Simulation summary

Q: What does GFN1-xTB (tight binding) give for C3 Ge1 Si4 [No. 156] (1.5 GPa)?
A: The volume is 14.1 Å³/atom.

Q: What does PBE give for Ag3 Co1 [No. 187] (+1% (0001) biaxial strain)?
A: The volume is 16.4 Å³/atom.

Task: estimate the PET-OMat-S (machine-learned potential) result for Bi1 Ga1 Nb1 [No. 9].
Answer: volume 22.1 Å³/atom

Task: estimate the PBE+U result for Gd3 O6 Y1 [No. 148].
Answer: volume 15.9 Å³/atom